First-principles data

Calculations on the reaction SiCl2(g) + Cl* → SiCl3* (insertion in a surface bond) at a surface Si atom on Si(110) surface covered with adsorbed chlorine (1.25 nm² cell) with ωB97M-V//r2SCAN+rVV10 (remark: not checked against measurements; includes the strain of a crowded layer) yield an adsorption energy before reaction, E(adsorbed) − E(separated) of -0.38 eV and a reaction energy relative to the separated reactants of -0.77 eV.
With PBE0-D3(BJ) on r2SCAN+rVV10 geometries, we obtain for the reaction Si-N + NH3 → Si-NH2 + H-N of one molecule with one Si-N bond in SiOCN (amorphous, 11 at% H, model formula Si40O40N18C10H14) (at one 1.8 Å bond picked for a low transition state, with the attacked Si bonded to 1 O, 2 N and 1 C, and the leaving N to 3 Si at angles of 111° and 131° to the bond) (remark: barely checked against measurements; the glass is a bond-switching model; probably about 0.2 eV too low, to judge by coupled cluster on molecules) a ΔE‡ (relative to the separated gas molecule and glass) of 0.31 eV.